DFT results

r²SCAN+rVV10 run on Zn2AuInSn2Te8 in P-4 finished: density = 6.15 g/cm³, energy above competing phases = 42 meV/atom, cohesive energy = 2.92 eV/atom
DFT (r2SCAN) run on Zn2GeSiAs4 in Pc, (230) surface (remark: may be polar) finished: surface energy = 0.69 J/m²
DFT (r2SCAN) run on Mo4RuSi3 in I4/mcm, (112) surface finished: work function = 4.11 eV
DFT (r2SCAN) run on NiV2N3 in P63/mcm finished: shear modulus = 168 GPa, Young's modulus = 420 GPa